With r2SCAN, we obtain for an O atom (bonded to 1 In, 1 Ga and 1 Zn; 3.40 Å from the defect) at an O vacancy (charge +2; the missing O was bonded to 1 In and 2 Ga; nearest metals In at 2.5 Å, Ga at 2.6 Å, Ga at 2.8 Å, Zn at 3.3 Å and Zn at 3.3 Å) in low-density a-InGaZnO4 (ρ = 4.75 g/cm³) (remark: not checked against measurements; a learned potential made the glass; without the cell's charged background, about 0.2 eV higher per unit of positive charge; with the core hole its sign may differ) an initial-state O 1s binding-energy shift (relative to its element's mean in the defect-free film) of 0.41 eV and an initial-state O 1s binding-energy shift (relative to the same atom without the defect) of 0.41 eV.